DFT results

1. Ta2MnFe [Fm-3m], (110) surface, 4.3 Å film: DFT (PBEsol) density of states N(E) averaged over approximately E_F ± 0.2 eV 1.150 states/eV per atom, largest single-site spin moment (m_max) 0.000 μ_B, spin polarisation near the Fermi level -27.26 %
2. Hf₂NbGa (110) surface [P4/mmm, No. 123], 4.9-Å-thick slab: HSE06 hybrid DFT density of states N(E) averaged over approximately E_F ± 0.2 eV 0.855 states/eV per atom
3. CaRhBi (010) surface [Pnma, No. 62], 4.7-Å-thick slab: DFT (PBEsol) density of states N(E) averaged over approximately E_F ± 0.2 eV 0.564 states/eV per atom
4. Be₆NiZn (112̄0) surface [R3̄m, No. 166], 3.7-Å-thick slab: DFT (PBEsol) density of states N(E) averaged over approximately E_F ± 0.2 eV 0.348 states/eV per atom
5. Sr₄SnP (101) surface [P4/mmm, No. 123], 17.4-Å-thick slab: HSE12 density of states N(E) averaged over approximately E_F ± 0.2 eV 0.383 states/eV per atom
6. ZrTa₂C (100) surface [Cmmm, No. 65], 9.6-Å-thick slab: r2SCAN meta-GGA density of states N(E) averaged over approximately E_F ± 0.2 eV 0.638 states/eV per atom
7. YAu, (100) surface slab, thickness ≈ 11 Å, Ag substituted for the outermost Au: DFT (PBEsol) density of states N(E) averaged over approximately E_F ± 0.2 eV 0.726 states/eV per atom
8. MnFe₂Ni (100) surface [I4/mmm, No. 139], 5.2-Å-thick slab: HSE06 hybrid DFT density of states N(E) averaged over approximately E_F ± 0.2 eV 0.206 states/eV per atom, spin polarisation near the Fermi level 6.54 %, largest single-site spin moment (m_max) 4.107 μ_B
9. Ta₂WMo₂S₁₀ [Cm, No. 8], freestanding sheet, 2-layer stack: rVV10 density of states N(E) averaged over approximately E_F ± 0.2 eV 0.378 states/eV per atom
10. Ba₂PtAs₂ (010) surface [C2/m, No. 12], 6.4-Å-thick slab: vdW-DF3-opt1 density of states N(E) averaged over approximately E_F ± 0.2 eV 0.448 states/eV per atom
11. ordered Mg₀.₈Zn₀.₂Y (110) surface [P4/mmm, No. 123], 10.3-Å-thick slab: HSE12 density of states N(E) averaged over approximately E_F ± 0.2 eV 0.897 states/eV per atom
12. Sc₂Pd₂Sn [P4/mbm, No. 127]: r²SCAN+SOC density of states N(E) averaged over approximately E_F ± 0.2 eV 0.484 states/eV per atom